Compound	Space group	Case	Theory	Cell volume per atom [A^3/atom]
rhombohedral Ga4Al3PAs6	No. 160	1.5 GPa	DFT (PBEsol)	22